Simulation summary

monoclinic gallia, C_O, threefold (two tetrahedral Ga neighbors) O site, neutral, C relaxed off the site, 1e20 defects/cm³; HSE06 (partly with r2SCAN force constants) + T-matrix and Boltzmann transport (remark: the same calculation in r2SCAN missed its lab check; the longest shear waves are probably too slow); mean phonon-defect scattering rate from the mass change alone (1 THz): 0.00023 ns⁻¹
Si at the coincidence interface of Ru(0001) with β-Si3N4(0001), one solute atom per 1.58 nm², matched at 25:3 surface cells, rotated by 30°, Si3N4 strained by 2.6% and 2.6%; r2SCAN (remark: this method missed its lab check; an idealized interface, with no sites tried inside the Si3N4; includes a transfer of charge that parted faces wouldn't have); Rice-Wang change in the work of separation per solute atom (negative if embrittling) (solute on the Si3N4 fracture surface): 1.62 eV; change in the work of separation per area (solute on the Si3N4 fracture surface): 0.16 J/m²
bare W(110), reaction [CHO2]* + HfCl4 → Cl* + [CHO2]HfCl3* at a full inhibitor layer of HCOOH (bound by HCOOH → CHO2* + ½ H2; 7.4 per nm²), 1.48 nm² cell, gas at 10 Pa; transition-state theory on rev-vdW-DF2//r2SCAN+rVV10 (remark: not checked against measurements; from a constrained structure, not a true saddle; with estimated vibrations); log10 of the rate constant of the reaction from the adsorbed state in s⁻¹ (250 °C): -8.5
Ru(0001) with a terrace Cl density of 6.0 per nm², etch step *RuO2Cl + *Cl → RuO2Cl2(g) (the Ru is an adatom, and takes Cl from the terrace), 1.01 nm² cell; rev-vdW-DF2//r2SCAN+rVV10 (remark: not checked against measurements; its electronic state is in doubt); reaction energy (to the separated products): 4.21 eV; reaction energy (to the adsorbed products, before desorption): -0.12 eV; desorption energy of the gaseous product: 4.33 eV
the gas-phase dissociative electron attachment e⁻ + AlBr2 → AlBr⁻ + Br; ωB97M-V//ωB97X-D3(BJ) (remark: not checked against measurements); thermochemical threshold energy at 0 K: 2.00 eV
gas-phase electron-impact dissociative ionization MoClBr + e⁻ → Cl⁺ + MoBr + 2e⁻; CCSD(T)//ωB97X-D3(BJ) (remark: not checked against measurements); thermochemical threshold energy at 0 K: 16.78 eV
γ-InSe (R3m), Sn on Se's site, on the 3a site with 3 In neighbours at a mean 2.65 Å; DD-RSH-CAM (remark: a charge may not be stable); transition level above valence band (-1/-2): 1.25 eV; transition level below conduction band (-1/-2): 0.19 eV
the gas-phase dissociative ionization e⁻ + Nb(SiH3)F4 → NbF4 + SiH3⁺ + 2 e⁻; B2GP-PLYP-D3(BJ)//ωB97X-D3(BJ) (remark: not checked against measurements); thermochemical threshold energy at 0 K: 9.85 eV
amorphous SiO2 with 4.1 OH per nm², reaction Ru(acac)2(CO)2 → Ru(acac)2(CO)* + CO (Ru(acac)2(CO)2 = bis(acetylacetonato)dicarbonylruthenium) at a full inhibitor layer of acetic acid (bound by AcOH + OH* → C2H3O2* + H2O; 3.4 per nm²), 1.45 nm² cell, gas at 10 Pa; transition-state theory on rev-vdW-DF2//r2SCAN+rVV10 (remark: not checked against measurements; an unconfirmed saddle; crowded by its periodic images; one patch of a glass that a learned potential made; the slab has a lower form; with estimated vibrations); Arrhenius activation energy of the reaction from the adsorbed state (250 °C): 2.25 eV; log10 of the rate constant of the reaction from the adsorbed state in s⁻¹ (250 °C): -10.6
freestanding (110)-oriented cubic Fm-3m HfO2 thin film with a thickness of 3 cation layers, bare, held to its symmetry; LDA on r2SCAN+rVV10 geometries (remark: not checked against measurements); energy of the crystal that it was cut from relative to the bulk monoclinic (P21/c) phase: 166.0 meV per cation
4H-carborundum (P6_3mc), O_i–C_i, 4H polytype, charge +1, Cs symmetry, local vibrational mode: the 3rd highest of 4; HSE06 at r2SCAN's lattice; harmonic wavenumber: 1078 cm-1
gas-phase oxidative addition of SiH2Cl2 to Co(CO)2(NO) to form CoH(SiHCl2)(CO)2(NO); PBE0-D3(BJ)//ωB97X-D3(BJ) (remark: the same calculation in ωB97M-V missed its lab check on transition metals' reaction enthalpies; spin-contaminated; the bond is only partly broken in the product); reaction enthalpy at 298 K: -56.3 kJ/mol
non-crystalline In–Ga–Zn oxide with [In]:[Ga]:[Zn] = 4:2:3, Zn atom (with a share of the trapped electrons; neighbours O at 1.96, 1.96 and 2.05 Å; nearest metal In at 2.74 Å; 2.91 Å from the defect) at interstitial H (charge -1; as a hydroxyl; nearest metals Zn at 2.3 Å, Ga at 2.5 Å, Zn at 2.6 Å, In at 2.8 Å and Zn at 2.9 Å); r2SCAN ΔSCF (remark: not checked against measurements; a learned potential made the glass; it may ionize in a larger cell; metals trap two of the electrons, and in HSE06 such forms are almost never as stable as charge +1; includes a lasting rearrangement of the glass; without the cell's charged background, about 0.2 eV higher per unit of positive charge); core-level Zn 2p binding-energy shift (relative to its element's mean in the defect-free film): -0.37 eV
AlN (F-43m), slip by 1/2[1-10] on (111), in the shuffle set; PBEsol on r2SCAN geometries (remark: not checked against measurements); unstable stacking fault energy (relaxed only along the normal): 2403 mJ/m²
isolated slab of 4 cation layers cleaved from bulk rutile GeO2 (P42/mnm) along the (110) plane, 2×1 cell, with 4 H2O taken up on each face per 36 Å² cell; one-shot HSE06 on r2SCAN+rVV10 orbitals and geometries (remark: not checked against measurements); energy relative to the bulk rutile (P42/mnm) phase and free H2O at 0 K: -158.4 meV per cation
trinickel aluminide (Pm-3m), H_i, most stable site, H next to 6 Ni, H taken from H2 gas; r2SCAN+rVV10 on rescaled r2SCAN geometries (remark: not checked against measurements; run without spin, though r2SCAN would give the crystal moments); solution energy (without zero-point energy): -0.51 eV; solution energy (with zero-point energy from r2SCAN): -0.48 eV
an adlayer of atomic C on Si/Ti-terminated C54-TiSi2(131) (axes a < b < c), 1.11 nm² cell; optB88-vdW//rev-vdW-DF2 (remark: not checked against measurements; the surface itself rearranges; at best metastable in rev-vdW-DF2); mean formation energy per adsorbate (11.8 per nm², against CH4(g) and H2(g)): 1.91 eV
loss of one H from AlH2(N(CH3)3)* to form AlH(N(CH3)3)* and H* on molybdenum (110); rev-vdW-DF2 (remark: this method puts whole depositions too far uphill); reaction energy (each species adsorbed separately): -0.19 eV
Al2O3 (amorphous, 7.2 surface OH per nm²), O atom (bonded to C, and to Al of the surface) of intact adsorbed acetic acid, coverage 0.90 per nm²; PBEsol ΔSCF on r2SCAN+rVV10 geometries (remark: not checked against measurements; one small patch, and a learned potential made the glass; the surface is metastable, as it has a lower form); core-level O 1s binding-energy shift (relative to O bonded to C in gaseous AcOH): -0.13 eV
amorphous InGaZnO4 of low density (4.75 g/cm³), In atom (bonded to 5 O at 2.04 to 2.28 Å), defect-free, quenched sample 2; HSE06 on r2SCAN geometries (remark: such values missed their lab check, which had only other elements; a learned potential made the glass); quadrupole coupling C_Q of ¹¹⁵In: -336 MHz
a-Ta2O5 with an OH site density of 4.7 sites/nm², bis(ethylcyclopentadienyl)ruthenium adsorbed on a full inhibitor layer of butanethiol (bound by BuSH + OH* → C4H9S* + H2O; 3.1 per nm²), less one molecule per cell,, 1.27 nm² cell; rev-vdW-DF2//r2SCAN+rVV10 (remark: not checked against measurements; one patch of a glass that a learned potential made; the slab has a lower form); molecular adsorption energy (negative if bound): -1.25 eV
bare NiSi(010), in the setting Pnma, whose b is the shortest axis, C atom (bonded to H and 2 C, and to Ni of the surface; one of 2 alike) of intact adsorbed CoCp(CO)2, coverage 0.89 per nm²; r2SCAN ΔSCF on r2SCAN+rVV10 geometries (remark: not checked against measurements; the thin slab distorts; the surface is metastable, as it has a lower form; partly dissociated, with a bond stretched by over 18%; a bond of the surface opens); core-level C 1s binding-energy shift (relative to C bonded to H, 2 C and Co in gaseous CoCp(CO)2, after adding the adsorbate-free surface's work function): -2.33 eV; initial-state part of the C 1s shift (relative to C bonded to H, 2 C and Co in gaseous CoCp(CO)2, after adding the adsorbate-free surface's work function): 0.39 eV; final-state (screening) part of the C 1s shift (relative to C bonded to H, 2 C and Co in gaseous CoCp(CO)2, after adding the adsorbate-free surface's work function): -2.72 eV
one added water molecule (whole or as two hydroxyls) in amorphous In-Zn oxide (In:Zn = 1:5), at a site beside a void where it rests at charge 0 as two hydroxyls, with O bonded to Zn at 1.97 Å, Zn at 2.07 Å, Zn at 2.10 Å, and O bonded to Zn at 1.94 Å, Zn at 2.01 Å, In at 2.21 Å; HSE06 (relaxed in HSE06) (remark: a learned potential made the glass; not checked against measurements, and a related check on crystals missed; one site in one model); energy as two hydroxyls less that as the whole molecule: -0.99 eV
diamond cubic Si (Fd-3m), interstitial Mn, charge 0, spin 3/2, about C3v symmetry, nucleus: Mn with 10 Si at 2.42 to 2.79 Å, part of the defect and with the most spin; DD-PBE0 on HSE06 geometries; net spin on the atom (in its Voronoi cell): 3.096 electrons
O2* on Pt(111); RPBE//rev-vdW-DF2 (remark: the same calculation in rev-vdW-DF2 missed its lab check); adsorption energy (negative if bound): -0.02 eV; formation energy (against H2O(g) and H2(g)): 4.70 eV
loss of AsH3 from gas-phase MoO2Cl2(AsH3)⁺ to form MoO2Cl2⁺; ωB97M-V//ωB97X-D3(BJ) (remark: not checked against measurements); dissociation energy at 0 K: 2.64 eV
NaLuPd6O8 (Pm-3), r2SCAN structure; r2SCAN + Boltzmann transport with a constant mean free path (remark: this method missed its lab check; it has a gap, or nearly one, in some functional, so may be no metal; the bands' parts of the mean Hall coefficient nearly cancel, so unequal scattering could change even its sign); apparent carrier density from the size of the mean Hall coefficient at 295 K: 0.590 ×10²² cm⁻³; Hall mobility at 295 K per nm of mean free path: 1.19 cm²/(V s)
pair of neutral Li and B atoms in vacuum, lowest electronic state found, classical scattering by the repulsive part of the potential, by centre-of-mass energy; scalar-relativistic LDA (remark: not checked against measurements); momentum-transfer cross section (at 100 eV): 0.716 Å²; momentum-transfer cross section (at 300 eV): 0.299 Å²; momentum-transfer cross section (at 1000 eV): 0.0861 Å²; momentum-transfer cross section (at 3000 eV): 0.0208 Å²
Br-substituted anatase TiO2(101), with 1.7 O/nm² of the initially bare surface replaced by 2 Br per O, removal of one surface atom as TiBr4(g), 1.16 nm² cell; r2SCAN+rVV10 (remark: not checked against measurements; an upper bound); removal energy (at the easiest site found, with any ligands taken from the surface): 6.93 eV
non-crystalline In–Ga–Zn oxide with [In]:[Ga]:[Zn] = 1:1:4, O atom (bonded to 1 In, 1 Ga and 2 Zn at 1.84 to 2.24 Å), defect-free, quenched sample 1; r2SCAN (remark: such values missed their lab check; a learned potential made the glass); quadrupole coupling C_Q of ¹⁷O: -1.83 MHz; field-gradient asymmetry η: 0.57
an isolated pair of neutral Ga and Y atoms, lowest electronic state found, spin-unrestricted; scalar-relativistic r2SCAN; expectation value of S² (0.7 Å apart): 6.02; expectation value of S² (0.8 Å apart): 6.02; expectation value of S² (0.9 Å apart): 6.02; expectation value of S² (1 Å apart): 0.00; expectation value of S² (1.1 Å apart): 0.00; expectation value of S² (1.2 Å apart): 0.00
gaseous Ru(cod)(CO), name: carbonyl(1,5-cyclooctadiene)ruthenium; ωB97X-D3(BJ); shortest Ru-C distance (center to ligand): 1.897 Å; longest Ru-C distance (center to ligand): 2.181 Å; C-Ru-cod angle: 131 degrees